First-principles data

When hexagonal La5Al5Sn (space group P-6m2) is calculated with DFT (r2SCAN), the average interband ε₂ between 800 and 2500 nm is 38.